With r2SCAN+rVV10, we obtain for wurtzite AlN with Ca on 8.33% of the cation sites and Zr on 8.33% of the cation sites ((0001) film at +2% biaxial strain, one quasi-random Al40Ca4Zr4N48 cell) a density of 3.427 g/cm³, an effective polar-mode frequency perpendicular to the c-axis of 584 cm^-1 and an effective polar phonon frequency for E ∥ c of 509 cm^-1. With rev-vdW-DF2, we obtain for solid W(iPr-amd)(C5Me5)(NtBu) (molecular solid, orthorhombic Pnma, 4 formula units per unit cell) a density of 1.531 g/cm³, a shortest unit-cell edge of 9.176 angstrom, an intermediate lattice parameter of 14.620 angstrom and a lattice constant along the longest cell axis of 17.186 angstrom. With PBEsol, we obtain for antisite disorder in AuAl in P21/m (long-range order parameter 0.76, where 1 is ordered and 0 random) (remark: the perfect host distorts too; a cell changed shape, which a film might not allow) a density of 10.9 g/cm³ and a volume change relative to the perfect crystal with the same number of lattice sites (uncertainty at least 0.5 percentage points) of 0.3 %. With rev-vdW-DF2, we obtain for solid Hf(C13H21)(Me)3 (C13H21 has SMILES CC(C)(C)c1cc[c-](C(C)(C)C)c1) (molecular solid crystallizing in P21/c, primitive cell containing 4 formula units) a density of 1.606 g/cm³ and a lattice constant along the unique axis of 9.431 angstrom. Calculations on tetragonal P42/nmc ZrO₂ with Sn substituting 3.12% of the cations (no applied stress, one SQS realization with cell contents Zr₃₁SnO₆₄) with r2SCAN+rVV10 yield a density of 6.128 g/cm³ and an effective polar optical phonon frequency of 203 cm^-1. With r2SCAN+rVV10, we obtain for monoclinic ZrO₂, space group P21/c, anion-doped with nitrogen (3.12% of anion sites) and containing 1.56% compensating oxygen vacancies (lattice-matched to the (001) plane of the polar phase at -2% biaxial strain, in its own lowest-energy orientation, Zr₃₂O₆₁N₂ supercell) a density of 5.963 g/cm³ and an effective polar optical phonon frequency of 371 cm^-1. With r2SCAN+rVV10, we obtain for polar Pca2₁ Hf₀.₅Zr₀.₅O₂ containing Y on 6.25% of cation sites together with compensating O-site vacancies on 1.56% of O sites ((001) film, equibiaxial strain +2%, one SQS realization, cell contents Hf₁₅Zr₁₅Y₂O₆₃) a density of 7.798 g/cm³ and an effective polar optical phonon frequency of 282 cm^-1. Calculations on amorphous Ru80N20 (melt-quenched) with PBEsol (remark: a learned potential made the glass) yield a density of 11.1 g/cm³. With rev-vdW-DF2, we obtain for solid Zn(C9H16NO2)2 (C9H16NO2 has SMILES CCOC([O-])=CC(C)=NC(C)C) (molecular crystal, space group P21/c, 4 formula units per primitive cell) a density of 1.300 g/cm³ and a lattice constant along the unique axis of 14.023 angstrom. With r2SCAN+rVV10, we obtain for wurtzite Al0.75Sc0.25N with O on 6.25% of the anion sites and compensating vacancies on 2.08% of the cation sites (stress-free, one quasi-random Al35Sc12N45O3 cell) a density of 3.330 g/cm³, an effective polar-mode frequency perpendicular to the c-axis of 623 cm^-1 and an effective polar phonon frequency for E ∥ c of 516 cm^-1. With r2SCAN+rVV10, we obtain for GaN (wurtzite), Lu content 33.3% of cation sites ((0001) film, equibiaxial strain -3%, one SQS realization, cell contents Ga₃₂Lu₁₆N₄₈) a density of 7.918 g/cm³, an effective polar-mode frequency perpendicular to the c-axis of 534 cm^-1 and an effective polar phonon frequency for E ∥ c of 489 cm^-1. Calculations on tetragonal P42/nmc Hf₀.₅Zr₀.₅O₂ with Al substituting 12.5% of the cation sites and charge-compensating vacancies on 3.12% of the O sites (polar-phase (111) in-plane lattice, ε∥ = -2%, this phase in its lowest-energy epitaxial orientation, single quasirandom Hf₁₄Zr₁₄Al₄O₆₂ supercell) with r2SCAN+rVV10 (remark: the tetragonal cell is distorted, and is tetragonal only on average) yield a density of 7.791 g/cm³ and an effective polar optical phonon frequency of 290 cm^-1. With r2SCAN+rVV10, we obtain for AlN (wurtzite), Cr content 41.7% of cation sites (no applied stress, one SQS realization with cell contents Al₂₈Cr₂₀N₄₈) (remark: an electronic state is unsure) a density of 3.983 g/cm³. Calculations on randomly placed Cl atoms on N sites in Ta2N in P-3m1 (3.0 per 100 lattice sites, or 9% of the N sites) with PBEsol (remark: many defects may have changed form on relaxing) yield a density of 15.5 g/cm³ and a volume change relative to the perfect crystal with the same number of lattice sites (uncertainty at least 0.5 percentage points) of 2.4 %. Calculations on tetragonal P42/nmc HfO₂ with Co substituting 9.38% of the cation sites and charge-compensating vacancies on 4.69% of the O sites (no applied stress, one SQS realization with cell contents Hf₂₉Co₃O₆₁) with r2SCAN+rVV10 (remark: the tetragonal cell is distorted, and is tetragonal only on average) yield a density of 10.051 g/cm³ and an effective polar optical phonon frequency of 277 cm^-1. With PBEsol, we obtain for randomly placed Si atoms on W sites in W2N in I41/amd (3.1 per 100 lattice sites, or 5% of the W sites) (remark: many defects may have changed form on relaxing) a density of 17.1 g/cm³ and a volume change relative to the perfect crystal with the same number of lattice sites (uncertainty at least 0.5 percentage points) of -0.1 %. Calculations on randomly placed Al atoms on Mo sites in Mo₂N in I4₁/amd (Mo-site fraction 18%, overall site fraction 12.0/100) with PBEsol (remark: the perfect host distorts too; even the perfect host changes shape in PBEsol, so it may not keep this structure) yield a density of 8.60 g/cm³ and a volume change relative to the perfect crystal with the same number of lattice sites (uncertainty at least 0.5 percentage points) of -1.9 %. Calculations on PdSi in amorphous form (prepared by the melt-quenching technique) with PBEsol (remark: a learned potential made the glass) yield a density of 7.52 g/cm³ and a volume change from the Pnma crystal with as many atoms (uncertain by 0.5 points or more) of 2.2 %. With r2SCAN+rVV10, we obtain for AlN (wurtzite), La content 33.3% of cation sites ((0001) film, equibiaxial strain +3%, one SQS realization, cell contents Al₃₂La₁₆N₄₈) a density of 4.712 g/cm³, an effective polar-mode frequency perpendicular to the c-axis of 364 cm^-1 and an effective polar phonon frequency for E ∥ c of 359 cm^-1. Calculations on tetragonal (P42/nmc) ZrO2 with Sr on 3.12% of the cation sites and compensating vacancies on 1.56% of the O sites (clamped to the polar phase's (111) plane at -1% biaxial strain, in its own lowest orientation, one quasi-random Zr31SrO63 cell) with r2SCAN+rVV10 yield a density of 6.040 g/cm³ and an effective polar optical phonon frequency of 177 cm^-1. Calculations on polar Pca2₁ Hf₀.₅Zr₀.₅O₂ containing Mg on 3.12% of cation sites together with compensating O-site vacancies on 1.56% of O sites ((111) film, equibiaxial strain +2%, one SQS realization, cell contents Zr₁₆Hf₁₅MgO₆₃) with r2SCAN+rVV10 yield a density of 7.825 g/cm³ and an effective polar optical phonon frequency of 282 cm^-1. Calculations on solid C8H18Ge2 (SMILES [CH3][Ge]([CH3])([CH3])[C]#[C][Ge]([CH3])([CH3])[CH3]) (molecular solid, space group: P21/c, formula units per primitive cell: 2, packing: hypothetical, from the Si analog) with rev-vdW-DF2 yield a density of 1.458 g/cm³, a lattice constant along the unique axis of 10.354 angstrom and a lowest optical phonon frequency at q = 0 of 35 cm^-1. With r2SCAN+rVV10, we obtain for wurtzite GaN with La on 33.3% of the cation sites ((0001) film at +3% biaxial strain, one quasi-random Ga32La16N48 cell) a density of 6.117 g/cm³, an effective polar-mode frequency perpendicular to the c-axis of 341 cm^-1 and an effective polar phonon frequency for E ∥ c of 320 cm^-1. Calculations on monoclinic (P21/c) ZrO2 with Ba on 3.12% of the cation sites and Nb on 6.25% of the cation sites (stress-free, one quasi-random Zr29Nb2BaO64 cell) with r2SCAN+rVV10 yield a density of 5.886 g/cm³ and an effective polar optical phonon frequency of 333 cm^-1. With r2SCAN+rVV10, we obtain for wurtzite GaN in which Be replaces 8.33% of the cations and O replaces 8.33% of the anions (no applied stress, one SQS realization with cell contents Ga₄₄Be₄N₄₄O₄) a density of 5.944 g/cm³, an effective polar-mode frequency perpendicular to the c-axis of 512 cm^-1 and an effective polar phonon frequency for E ∥ c of 500 cm^-1. Calculations on ZrO₂:(Sc,Nb) in the polar Pca2₁ phase, on 3.12% and 3.12% of cation sites respectively (no applied stress, one SQS realization with cell contents Zr₃₀ScNbO₆₄) with r2SCAN+rVV10 yield a density of 5.991 g/cm³ and an effective polar optical phonon frequency of 305 cm^-1. With r2SCAN+rVV10, we obtain for tetragonal (P42/nmc) ZrO2 with Cr on 6.25% of the cation sites and compensating vacancies on 1.56% of the O sites (stress-free, one quasi-random Zr30Cr2O63 cell) a density of 5.961 g/cm³ and an effective polar optical phonon frequency of 206 cm^-1. Calculations on randomly placed P atoms on Si sites in TiSi₂ in Fddd (Si-site fraction 4%, overall site fraction 2.9/100) with PBEsol yield a density of 4.20 g/cm³ and a volume change relative to the perfect crystal with the same number of lattice sites (uncertainty at least 0.5 percentage points) of -0.3 %. Calculations on wurtzite AlN with Zn on 4.17% of the cation sites and Ti on 4.17% of the cation sites (stress-free, one quasi-random Al44Zn2Ti2N48 cell) with r2SCAN+rVV10 yield a density of 3.437 g/cm³, an effective polar-mode frequency perpendicular to the c-axis of 661 cm^-1 and an effective polar phonon frequency for E ∥ c of 601 cm^-1. With PBEsol, we obtain for randomly placed Si atoms on Ti sites in TiSi in Pnma (12.0 per 100 lattice sites, or 24% of the Ti sites) (remark: the lattice partly rebuilt itself on relaxing) a density of 4.00 g/cm³ and a volume change relative to the perfect crystal with the same number of lattice sites (uncertainty at least 0.5 percentage points) of 1.8 %. Calculations on GaN (wurtzite), B content 16.7% of cation sites ((0001) film, equibiaxial strain -1%, one SQS realization, cell contents Ga₄₀B₈N₄₈) with r2SCAN+rVV10 yield a density of 6.057 g/cm³, an effective polar-mode frequency perpendicular to the c-axis of 603 cm^-1 and an effective polar phonon frequency for E ∥ c of 539 cm^-1. With r2SCAN+rVV10, we obtain for tetragonal P42/nmc Hf₀.₅Zr₀.₅O₂ with Sr substituting 6.25% of the cation sites and charge-compensating vacancies on 3.12% of the O sites (polar-phase (111) in-plane lattice, ε∥ = -2%, this phase in its lowest-energy epitaxial orientation, single quasirandom Hf₁₅Zr₁₅Sr₂O₆₂ supercell) (remark: the tetragonal cell is distorted, and is tetragonal only on average) a density of 8.059 g/cm³ and an effective polar optical phonon frequency of 265 cm^-1.